the gas-phase reaction TiCl4(NH2Me) → TiCl4 + MeNH2; CCSD(T)//PBE0-D3(BJ) (remark: not checked against measurements); BDE at 298 K 82.3 kJ/mol
a single W adatom on Ru(0001) with Ta in a quarter of its top layer; RPBE (remark: the same calculation in r2SCAN+rVV10 missed its lab check on metal adatoms; the added element's arrangement is assumed); adatom binding energy relative to the free atom (negative = bound) -6.773 eV
single Ta atom on a pristine 2D GaSe sheet, one monolayer thick and freestanding; r²SCAN+rVV10 (remark: not checked against measurements; the highest hop lies on one face, not in the crossing; a lower state that displaces an atom of the sheet isn't counted); cross-layer diffusion barrier from the global-minimum site 3.22 eV
clean W(110), MoCl5 adsorbed on a full inhibitor layer of trimethoxy(propyl)silane (bound by Si(nPr)(OMe)3 → SiC5H13O2* + CH2O* + ½ H2; 2.0 per nm²), less one molecule per cell,, 1.48 nm² supercell; transition-state theory on rev-vdW-DF2//r²SCAN+rVV10 (remark: not checked against measurements; its electronic state is in doubt; the reference layer relaxed to a lower form; with estimated vibrations); Arrhenius activation energy for molecular desorption (400 °C) 6.17 eV; 250 °C rate constant for desorption as the intact molecule, as log10(k/s⁻¹) -40.7; 400 °C rate constant for desorption as the intact molecule, as log10(k/s⁻¹) -27.5; 550 °C rate constant for desorption as the intact molecule, as log10(k/s⁻¹) -19.1
pair of Pt(111) electrodes separated by amorphous ZrO2, Zr atom (bonded to 6 O at 2.04 to 2.45 Å and 1 Pt at 2.81 Å; 2.8 Å into the amorphous ZrO2 from the electrode's outer plane) in a stack; LAK ΔSCF on r²SCAN geometries (remark: atoms' shifts narrowly missed their lab check; one small model of the interface; the oxide's binding energies are probably too high); Fermi-referenced Zr 3d binding energy of the solid minus the vacuum-referenced value for ZrF4 gas -9.64 eV
clean Pt(111), ordered monolayer of the thiol C6H6S (R-SH → RS* + ½ H2, R = phenyl), surface density 5 molecules per nm², 2 in each cell; BEEF-vdW on rev-vdW-DF2 geometries (remark: not checked against measurements); average reaction energy per adsorbate (uncoated surface and gas as reference, negative = favourable) -0.88 eV; bare-substrate work function 5.92 eV
H adlayer on MnP-structured RhSi(011), Si-terminated, indexed in the b < a < c axis setting, surface cell area 1.58 nm²; r²SCAN+rVV10//rev-vdW-DF2 (remark: not checked against measurements); E_form per adsorbate (mean, 0.6 nm⁻², H2(g) reference) -0.37 eV; E_form per adsorbate (mean, 7.6 nm⁻², H2(g) reference) -0.40 eV; E_form per adsorbate (mean, 10.1 nm⁻², H2(g) reference) -0.41 eV; E_form per adsorbate (mean, 12.6 nm⁻², H2(g) reference) -0.31 eV; E_form per adsorbate (mean, 15.2 nm⁻², H2(g) reference) -0.24 eV; E_form per adsorbate (mean, 17.7 nm⁻², H2(g) reference) -0.21 eV
TiN(100)-supported Sn_2 cluster (bare support), lowest-lying isomer found, unreacted with the support; r²SCAN+rVV10 (remark: this method missed its lab check); energy gain per atom on clustering of isolated adatoms (positive if clustering is favorable) 0.20 eV; detachment energy of one atom to an isolated adatom 0.39 eV; E_bind per atom, free-atom reference (positive = stable) 3.21 eV
Bi-doped tetragonal (P42/nmc) ZrO2 with Bi on 6.25% of cation sites and compensating vacancies on 1.56% of O sites, zero pressure, one Zr30Bi2O63 SQS; r²SCAN+rVV10; average dynamical charge of Bi, Born (transverse) 4.58 e; average dynamical charge of Zr, Born (transverse) 5.46 e; average dynamical charge of O, Born (transverse) -2.74 e
a-In-Ga-O (cation ratio In:Ga = 1:5), Ga atom (bonded to 4 O; 2.83 Å from the defect) at an O vacancy holding two H (charge 0; as two H on metals; the missing O was bonded to 1 In and 3 Ga; nearest metals Ga at 2.1 Å, Ga at 2.1 Å, In at 2.3 Å, Ga at 2.8 Å and In at 3.5 Å); DFT (r2SCAN) (remark: such values missed their lab check; a learned potential made the glass); ⁷¹Ga QCC (C_Q) 15.4 MHz; EFG asymmetry parameter η 0.73
V_O + H near the interface of a-Al2O3 on a-InGa3Zn2O8, z = 2.0 Å into amorphous Al2O3, with z = 0 at interface 1; TASK (remark: one site in one model; shallow levels aren't counted; the passivant doesn't stay bonded at the defect; includes a wider rearrangement of the stack); stable charge state at the VBM of amorphous InGa3Zn2O8 3 e; stable charge state with the Fermi level at the conduction band minimum of a-InGa3Zn2O8 1 e
O vacancy with added S near the amorphous SiO2/amorphous InGaZnO4 interface (model 2), z = 0.5 Å into amorphous InGaZnO4, with z = 0 at interface 1; hybrid DFT (HSE06) (remark: one site in one model; includes a wider rearrangement of the stack; this method missed its lab check); +2/0 trap level above the valence band edge of amorphous InGaZnO4 1.37 eV
rhombohedral GaInO4Zn (R3m, rhombohedral), aluminum atom occupying an indium lattice site, ordered supercell, charge state 0, 1E+20 defects/cc, isotropic average; r²SCAN + T-matrix and Boltzmann transport (remark: this method missed its lab check; the real, disordered material conducts heat much less well); LTC at 300 K with a 20 nm boundary MFP 5.36 W m⁻¹ K⁻¹; LTC at 300 K with a 100 nm boundary MFP 9.50 W m⁻¹ K⁻¹; LTC at 300 K with a 1000 nm boundary MFP 16.1 W m⁻¹ K⁻¹
clean Co(0001), surface Co atom (bonded to 9 Co, and to C of the adsorbate; 0.1 Å above the adsorbate-free surface's top heavy atom; one of 3 alike) beside intact adsorbed benzene, at a coverage of 1.19/nm²; RPBE ΔSCF on r²SCAN+rVV10 geometries (remark: its lab check passed, but had no case like this; about the mean of a spin-split line); ΔEB(Co 2p3/2) relative to the substrate line -0.11 eV
reaction MoCp(CO)2(NO)(g) + 3 HCOOH(g) → Mo(s) + HCN(g) + 9 CO(g) + 5 H2(g); ωB97M-V with measured sublimation enthalpies (remark: this method missed its lab check); reaction enthalpy at 298 K 4.69 eV
CoSi2 (Fm-3m), fluorite-type structure, in uniaxial strain normal to (100), lateral lattice held; DFT-PBEsol; σ_true at 18% tensile strain 26.9 GPa; σ_true at 21% tensile strain 29.3 GPa; σ_true at 24% tensile strain 31.1 GPa
the gas-phase dissociative ionization e⁻ + InMe2(NiPr2) → InMe2⁺ + NiPr2 + 2 e⁻; PBE0-D3(BJ)//ωB97X-D3(BJ) (remark: not checked against measurements); minimum energy thermochemically required for the reaction at 0 K 8.31 eV
gas-phase dissociative electron attachment e⁻ + HfCp2Cl2 → HfCp2Cl⁻ + Cl; ωB97M-V//ωB97X-D3(BJ) (remark: not checked against measurements); minimum energy thermochemically required for the reaction at 0 K 4.28 eV
(2×1)-reconstructed Si(001) with all other surface sites left bare, band of the wag of SiH2 bonded to Ge and Si (one mode per cell) at the reacting site before the step SiH2* → SiH* + H* (bridging neighbouring atoms of two dimers in one row (Si and Ge)), cell area 2.4 nm²; rev-vdW-DF2; harmonic vibrational frequency 613 cm^-1
a-In-Ga-O (cation ratio In:Ga = 2:1), O atom (bonded to 2 In and 1 Ga; 2.73 Å from the defect) at an O vacancy holding one H (charge +1; as H on metal; the missing O was bonded to 1 In and 2 Ga; nearest metals Ga at 2.1 Å, Ga at 2.5 Å, In at 3.1 Å, Ga at 3.2 Å and Ga at 3.6 Å); LAK on r²SCAN geometries (remark: such values missed their lab check; a learned potential made the glass); electric quadrupole coupling constant C_Q of the O-17 nucleus 4.69 MHz
one hydrogen atom introduced into the amorphous Ti35Al15N50 structure, before zero-point correction, for one supercell, atom in its lowest-energy position 1.86 Å, 1.89 Å, 1.89 Å and 1.94 Å from four nearby Ti atoms; RPBE on rescaled r²SCAN geometries (remark: not checked against measurements; a learned potential made the glass); absorption energy per atom at the most stable site relative to H2 gas -0.28 eV
Al2SiO5 on GaN(0001), mean line of the regular Si atoms inside the amorphous Al2SiO5 in a stack; PBEsol on HSE06 geometries (remark: one small model of the interface; the frozen core made Si's shifts 12% too large in test molecules); σ of the initial-state Si 2p core-level shifts over atoms 0.24 eV
reactant complex of the gas-phase protolysis MoO2Br2 + (CH3)2NNH2 → MoO2(CH3N(CH3)NH)Br + HBr, spin multiplicity 1; ωB97X-D3(BJ); H–Br distance (bond formed in the reaction) 2.58 Å; Mayer bond index of the H-Br bond that the reaction creates 0.04
amorphous In-Ga-Zn-O (In:Ga:Zn = 1:2:1), O atom (bonded to 1 Ga and 3 Zn; 2.84 Å from the defect) at an O vacancy holding one H (charge -1; as H on metal; the missing O was bonded to 1 In, 1 Ga and 1 Zn; nearest metals In at 2.0 Å, Zn at 2.1 Å, Ga at 2.6 Å, Ga at 3.2 Å and Zn at 3.5 Å); DFT (r2SCAN) (remark: such values missed their lab check; a learned potential made the glass; metals trap two of the electrons, and in HSE06 such forms are almost never as stable as charge +1; includes a lasting rearrangement of the glass); electric quadrupole coupling constant C_Q of the O-17 nucleus -1.14 MHz; EFG asymmetry parameter η 0.84